{"formula": "WZrS4", "case": "two-dimensional crystal, at the lattice parameters of WMoS4", "xc": "MS2", "work function [eV]": 6.0}
{"formula": "WVSe2Te2", "case": "sheet, +6% uniaxial strain along a shortest lattice vector, other dimensions held", "xc": "r2SCAN+rVV10", "remark": "doubtful", "work function [eV]": 5.0}
{"formula": "NiSnO2Cl2", "case": "two-dimensional crystal, uniaxial Δa/a_0 = +1.5% at fixed transverse dimensions, with a the shortest lattice vector", "xc": "DFT-PBE", "remark": "doubtful", "work function [eV]": 4.9}
{"formula": "Nb3S4Se2", "case": "two-dimensional crystal", "xc": "DFT-PBEsol", "work function [eV]": 5.9}
{"formula": "TaNbS2Se2", "case": "two-dimensional crystal", "xc": "DFT-PBE", "work function [eV]": 5.7}
{"formula": "ZrMo2S6", "case": "sheet", "xc": "DFT-PBEsol", "work function [eV]": 5.9}
{"formula": "ZrS2", "case": "sheet, on the lattice of TaS2", "xc": "DFT-PBEsol", "work function [eV]": 5.8}
{"formula": "CuAlAsI", "case": "two-dimensional crystal, biaxial in-plane strain ε = +4.8%", "xc": "PBE+D3(BJ)", "remark": "doubtful", "work function [eV]": 4.1}
{"formula": "CuI2", "case": "two-dimensional crystal", "xc": "vdW-DF-C09", "work function [eV]": 5.4}
{"formula": "CrNbS4", "case": "two-dimensional crystal", "xc": "DFT-PBE", "work function [eV]": 5.9}
{"formula": "ReSSe", "case": "two-dimensional crystal", "xc": "PW91", "remark": "doubtful", "work function [eV]": 4.3}
{"formula": "VOCl", "case": "two-dimensional crystal, biaxial in-plane strain ε = -1.2%", "xc": "DFT (LDA)", "work function [eV]": 5.3}